With DFT-PBEsol, we obtain for a neutral Ni-on-Y antisite in YNiGa (Pnma) (24-atom cell, from the pure elements) a defect formation energy of 2.37 eV.